First-principles data

formula	space group	case	method	CBM depth below vacuum [eV]
HfVF6	C2/m	(100) surface, ending in half a plane of F over 2 F and HfV, from the bulk band edges	r2SCAN+U	2.20